DFT results

tetragonal EuVO4 (space group I4_1/amd) was studied in r2SCAN+rVV10, where its formation energy per atom equals -3.03 eV atom⁻¹. hexagonal Na2O2 (space group P-62m) was studied in r2SCAN0, where its formation energy per atom equals -1.17 eV atom⁻¹. In experiments on it, the formation enthalpy is -510.9 kJ/mol (298 K).